Calculated properties

formula & symmetry & theory & remark & result \\
\hline
W3MoSi8 & Cmmm & MACE-MPA-0 (machine-learned potential) & without LO-TO splitting & highest phonon wavenumber at q = 0 (without LO–TO splitting) 400 cm⁻¹ \\
SnGeSc2In2Se8 & C222 & GGA-PBE & doubtful: it includes the strain energy of another functional's geometry & ΔH$_{f}$ -0.8 eV/atom \\